{"compound": "6H-carborundum", "method": "PET-OMat-S (machine-learned potential)", "relative total energy (R3m phase taken as zero) [meV atom⁻¹]": 0.58}
{"compound": "4Hc-TaSe2", "space_group": "P63mc", "method": "LDA", "remark": "doubtful: it includes the strain energy of another functional's geometry", "relative total energy (R3m phase taken as zero) [meV atom⁻¹]": 0.46}
{"compound": "tetragonal lead titanium oxide", "method": "BLYP", "relative total energy (R3m phase taken as zero) [meV atom⁻¹]": -35.62}
{"compound": "zinc(II) sulfide", "space_group": "P6_3/mmc", "method": "PET-OMat-S (machine-learned potential)", "relative total energy (R3m phase taken as zero) [meV atom⁻¹]": 343.4}
{"compound": "orthorhombic perovskite barium titanium oxide", "method": "PBEsol", "relative total energy (R3m phase taken as zero) [meV atom⁻¹]": 0.33}
{"compound": "strontium titanium oxide", "space_group": "Amm2", "method": "MACE-MPA-0 (machine-learned potential)", "relative total energy (R3m phase taken as zero) [meV atom⁻¹]": 0.17}
{"compound": "CuO2Zn", "space_group": "P3m1", "method": "PBE+U", "remark": "doubtful: it includes the strain energy of another functional's geometry", "relative total energy (R3m phase taken as zero) [meV atom⁻¹]": -0.27}
{"compound": "magnesium aluminum oxide spinel", "method": "MACE-MPA-0 (machine-learned potential)", "relative total energy (R3m phase taken as zero) [meV atom⁻¹]": -47.09}
{"compound": "indium(II) telluride", "space_group": "C2/m", "method": "RPBE", "remark": "doubtful: it includes the strain energy of another functional's geometry", "relative total energy (R3m phase taken as zero) [meV atom⁻¹]": 79.23}
{"compound": "ordered Cd0.5Zn0.5O", "space_group": "P3m1", "method": "PBE", "relative total energy (R3m phase taken as zero) [meV atom⁻¹]": -6.19, "Hill shear modulus [GPa]": 15.79, "Hill-averaged Young's modulus [GPa]": 45.24, "Poisson's ratio (Hill)": 0.432, "longitudinal acoustic velocity (polycrystalline average) [km/s]": 4.664, "isotropic aggregate VS [km/s]": 1.613}
{"compound": "2H-WS2", "space_group": "P63/mmc", "method": "WC", "remark": "doubtful: it includes the strain energy of another functional's geometry", "relative total energy (R3m phase taken as zero) [meV atom⁻¹]": -1.35}
{"compound": "tin monocarbide", "space_group": "P6_3mc", "system": "started as P63mc (form 2)", "method": "PBE", "relative total energy (R3m phase taken as zero) [meV atom⁻¹]": -1.02}
{"compound": "bismuth antimonide", "space_group": "F-43m", "method": "PET-OMAD-S (machine-learned potential)", "relative total energy (R3m phase taken as zero) [meV atom⁻¹]": 335.7}
{"compound": "ordered Mg0.5Zn0.5O", "space_group": "P3m1", "method": "PBE", "remark": "doubtful: it includes the strain energy of another functional's geometry", "relative total energy (R3m phase taken as zero) [meV atom⁻¹]": -20.99}
{"compound": "germanium monoselenide", "space_group": "P6_3mc", "method": "LDA", "remark": "doubtful: it includes the strain energy of another functional's geometry", "relative total energy (R3m phase taken as zero) [meV atom⁻¹]": 183.7}
{"compound": "boron nitride", "space_group": "Fmm2", "method": "GFN1-xTB (tight binding)", "relative total energy (R3m phase taken as zero) [meV atom⁻¹]": 0.15}
{"compound": "ordered CdSe0.5Te0.5", "space_group": "P3m1", "method": "PET-OMat-S (machine-learned potential)", "relative total energy (R3m phase taken as zero) [meV atom⁻¹]": 0.87}
{"compound": "orthorhombic perovskite potassium niobium oxide", "system": "started as Pm", "method": "PBE", "relative total energy (R3m phase taken as zero) [meV atom⁻¹]": 0.07}
{"compound": "zinc blende Si0.5Sn0.5", "method": "PBEsol", "relative total energy (R3m phase taken as zero) [meV atom⁻¹]": -8.00}